Computed values

Crystal & Method & Remark & Result & expt. \\
\hline
fcc Al(110)/trigonal CaCd2P2(10-11), coincidence cell 3 & r²SCAN+rVV10 with HSE06 band edges & this method failed a lab check: a barrier's change between two metals on one substrate & Schottky barrier Φn 0.616 eV; Schottky barrier Φp 1.00 eV & - \\
Cd/GaSb(110) contact & r²SCAN with HSE06 band edges & this method failed a lab check: a barrier's change between two contacts on one III–V crystal; this method failed a lab check: a barrier's change between two nitrides or other such compounds on Si or Ge & Schottky barrier Φn 0.526 eV; Schottky barrier Φp 0.0111 eV & - \\
a-Zr0.6Sc0.4O1.8/4H-SiC insulator-semiconductor interface & r²SCAN with hybrid band edges & a learned potential made the glass; this method failed a lab check: barrier for electrons & conduction-band offset ΔEc (Zr0.6Sc0.4O1.8 minus 4H-SiC) 0.436 eV & - \\
In(101)–KMgF3(110) interface & r²SCAN+rVV10 with HSE06 band edges & - & Schottky barrier Φn 3.00 eV & - \\
Cmcm HfSi2(010) on Pmc21 AlGaN2(010) [wurtzite (10-10)] & r²SCAN+rVV10 with HSE06 band edges & this method failed a lab check: a barrier's change between two metals on one substrate & Schottky barrier Φn 1.29 eV; Schottky barrier Φp 3.09 eV & - \\
Pm-3m MgAg(110) on I4/m CsAgO(110) & r²SCAN+rVV10 with HSE06 band edges & this method failed a lab check: a barrier's change between two metals on one substrate & Schottky barrier Φn 0.351 eV; Schottky barrier Φp 2.38 eV & - \\
hexagonal Ti5Si3(10-10)/rhombohedral LaSb5O12(10-14) & r²SCAN+rVV10 with HSE06 band edges & this method failed a lab check: a barrier's change between two metals on one substrate & Schottky barrier Φn 0.976 eV; Schottky barrier Φp 3.73 eV & - \\
tetragonal Zr9S2(101)/trigonal CaMg2As2(0001) & r²SCAN+rVV10 with HSE06 band edges & this method failed a lab check: a barrier's change between two metals on one substrate & Schottky barrier Φn 0.384 eV; Schottky barrier Φp 1.46 eV & - \\
Ni(001)–LaAlO3(10−10) interface & r²SCAN+rVV10 with HSE06 band edges & - & Schottky barrier Φn 2.08 eV & - \\
hexagonal Ho(10-10)/zinc-blende BeTe(110) & r²SCAN+rVV10 with HSE06 band edges & this method failed a lab check: a barrier's change between two metals on one substrate; 4f levels left out & Schottky barrier Φn 0.934 eV; Schottky barrier Φp 1.45 eV & - \\
hexagonal Mg(0001)/trigonal SnS2(0001) & r²SCAN+rVV10 with HSE06 band edges & this method failed a lab check: a barrier's change between two metals on one substrate & Schottky barrier Φn 0.242 eV; Schottky barrier Φp 2.04 eV & - \\
cubic TiN(100)/tetragonal FeGa3(101), coincidence cell 2 & r²SCAN+rVV10 with HSE06 band edges & this method failed a lab check: a barrier's change between two metals on one substrate & Schottky barrier Φn 0.340 eV; Schottky barrier Φp 0.581 eV & - \\
fcc Pt(110)/orthorhombic Ca3VN3(001), coincidence cell 3 & r²SCAN+rVV10 with HSE06 band edges & this method failed a lab check: a barrier's change between two metals on one substrate & Schottky barrier Φn 1.30 eV; Schottky barrier Φp 0.603 eV & - \\
cubic ZrRh3(110)/rhombohedral BiAlO3(11-20) & r²SCAN+rVV10 with HSE06 band edges & this method failed a lab check: a barrier's change between two metals on one substrate & Schottky barrier Φn 1.08 eV; Schottky barrier Φp 2.60 eV & - \\
Fm-3m TaN(100) on P63/mmc WS2(0001) & r²SCAN+rVV10 with HSE06 band edges & this method failed a lab check: a barrier's change between two metals on one substrate & Schottky barrier Φn 0.380 eV; Schottky barrier Φp 1.12 eV & - \\
NiGa/InAlAs2(001) contact & r²SCAN with HSE06 band edges & this method failed a lab check: a barrier's change between two contacts on one III–V crystal; this method failed a lab check: a barrier's change between two nitrides or other such compounds on Si or Ge & Schottky barrier Φn 0.563 eV; Schottky barrier Φp 0.797 eV & - \\
a-Sc0.6Ga0.4O1.5/4H-SiC insulator-semiconductor interface & r²SCAN with hybrid band edges & a learned potential made the glass; this method failed a lab check: barrier for electrons & conduction-band offset ΔEc (Sc0.6Ga0.4O1.5 minus 4H-SiC) 0.122 eV & - \\
cubic SrTl(100)/rhombohedral GeTe(11-20) & r²SCAN+rVV10 with HSE06 band edges & this method failed a lab check: a barrier's change between two metals on one substrate & Schottky barrier Φn 0.457 eV & - \\
Cr/AlAs(110) contact & r²SCAN with HSE06 band edges & this method failed a lab check: a barrier's change between two contacts on one III–V crystal; this method failed a lab check: a barrier's change between two nitrides or other such compounds on Si or Ge & Schottky barrier Φn 0.341 eV; Schottky barrier Φp 1.65 eV & - \\
tetragonal TiAl(110)/cubic CdS(110) & r²SCAN+rVV10 with HSE06 band edges & this method failed a lab check: a barrier's change between two metals on one substrate & Schottky barrier Φn -0.122 eV; Schottky barrier Φp 2.23 eV & - \\
cubic Ir(110)/tetragonal CuAlS2(110) & r²SCAN+rVV10 with HSE06 band edges & this method failed a lab check: a barrier's change between two metals on one substrate & Schottky barrier Φn 1.55 eV; Schottky barrier Φp 1.58 eV & - \\
fcc Au(111)/cubic C(111) & r²SCAN+rVV10 with HSE06 band edges & this method failed a lab check: a barrier's change between two metals on one substrate & Schottky barrier Φn 4.16 eV; Schottky barrier Φp 1.14 eV & Au on C (diamond): Schottky barrier for holes 1.35 eV (300 K, C-V) \\
hexagonal Hf5Al3N(10-10)/orthorhombic perovskite NaMgF3(010) & r²SCAN+rVV10 with HSE06 band edges & this method failed a lab check: a barrier's change between two metals on one substrate & Schottky barrier Φn 2.62 eV; Schottky barrier Φp 6.99 eV & - \\
hexagonal Zr3Al3C5(0001)/cubic C(111) & r²SCAN+rVV10 with HSE06 band edges & this method failed a lab check: a barrier's change between two metals on one substrate & Schottky barrier Φn 4.50 eV; Schottky barrier Φp 0.809 eV & - \\
cubic AuZn(110)/monoclinic Bi2Se3O10(100) & r²SCAN+rVV10 with HSE06 band edges & this method failed a lab check: a barrier's change between two metals on one substrate & Schottky barrier Φn 1.03 eV; Schottky barrier Φp 3.66 eV & - \\
monolayer MoS2 on CoSi2(111) & r²SCAN+rVV10 with HSE06 band edges & this method failed a lab check: a barrier's change between two contacts, against spectra & Schottky barrier Φn 0.987 eV; Schottky barrier Φp 1.09 eV & - \\
1L WSSe (S side down) supported on HfTe2 & r²SCAN+rVV10 with HSE06 band edges & this method failed a lab check: a barrier's change between two contacts, against spectra & Schottky barrier Φn 0.845 eV; Schottky barrier Φp 1.09 eV & - \\
tetragonal MnPd(001)/double perovskite Ca3WO6(001) & r²SCAN+rVV10 with HSE06 band edges & this method failed a lab check: a barrier's change between two metals on one substrate & Schottky barrier Φn 0.317 eV; Schottky barrier Φp 4.30 eV & - \\
hexagonal HfB2(10-11)/cubic CaO(100) & r²SCAN+rVV10 with HSE06 band edges & this method failed a lab check: a barrier's change between two metals on one substrate & Schottky barrier Φn 2.01 eV; Schottky barrier Φp 3.31 eV & - \\
hexagonal Hf(0001)/hexagonal CdSe(10-10) & r²SCAN+rVV10 with HSE06 band edges & this method failed a lab check: a barrier's change between two metals on one substrate & Schottky barrier Φn 0.364 eV; Schottky barrier Φp 1.09 eV & - \\
bcc Ta(110)/cubic BAs(110) & r²SCAN+rVV10 with HSE06 band edges & this method failed a lab check: a barrier's change between two metals on one substrate & Schottky barrier Φn 0.979 eV; Schottky barrier Φp 0.775 eV & - \\
tetragonal Mn3Ga(112)/monoclinic CaGa4O7(100) & r²SCAN+rVV10 with HSE06 band edges & this method failed a lab check: a barrier's change between two metals on one substrate & Schottky barrier Φn 0.195 eV; Schottky barrier Φp 4.29 eV & - \\